Calculated properties

crystal; case; theory; remark; log10 of the rate constant of the reaction from the adsorbed state in s⁻¹ (250 °C)
aminated monoclinic HfO2(001), with 3.8 bridging NH2 and 3.8 bridging OH per nm²; reaction O-H* + MoO2Cl2 → O-MoO2Cl* + HCl, 1.06 nm² cell, gas at 10 Pa; transition-state theory on rev-vdW-DF2//r²SCAN+rVV10; "this method missed its lab check on sticking probabilities; a lower path may exist; the products lie above the transition state; the saddle may be that of another motion; the slab has a lower form; with estimated vibrations"; 3.6